1. tetragonal WRuIr<sub>2</sub> (space group P4/mmm, no. 123): LDA V/N 13.9 Å^3/atom